First-principles data

Q: What does PBEsol on HSE06 geometries give for Si-site Cr (Cr_Si) in sinoite (disilicon dinitride oxide) (charge -1, spin 3/2, about C1 symmetry, nucleus: Cr with 1 O at 1.84 Å and 3 N at 1.91 to 1.92 Å, part of the defect and with the most spin) (remark: transition-metal guests' couplings missed their lab check; the orbital term is left out, and may be large)?
A: The ⁵³Cr isotropic hyperfine parameter a is 21.1 MHz and the ⁵³Cr dipolar hyperfine coupling A_dip (A∥ = A_iso + 2A_dip) is -4.13 MHz.

Task: estimate the HSE06 result for a Cr–In defect pair (Cr_i–In_Si) in c-silicon (charge +1, spin 2, about Cs symmetry, nucleus: Cr with 9 Si at 2.52 to 2.85 Å and 1 In at 2.61 Å, part of the defect and with the most spin) (remark: transition-metal guests' couplings missed their lab check; the orbital term is left out, and may be large).
Answer: ⁵³Cr isotropic hyperfine parameter a 17.7 MHz and ⁵³Cr dipolar hyperfine coupling A_dip (A∥ = A_iso + 2A_dip) -2.71 MHz

Task: estimate the r2SCAN on HSE06 geometries result for Mg-site Cr (Cr_Mg) in B1 magnesium oxide (charge +1, spin 3/2, about Oh symmetry, nucleus: Cr with 6 O at 2.02 Å, part of the defect and with the most spin) (remark: transition-metal guests' couplings missed their lab check; the orbital term is left out, and may be large; in a test radical the isotropic part was over 25% off the all-electron value).
Answer: ⁵³Cr isotropic hyperfine parameter a 27.4 MHz and ⁵³Cr dipolar hyperfine coupling A_dip (A∥ = A_iso + 2A_dip) 0.00 MHz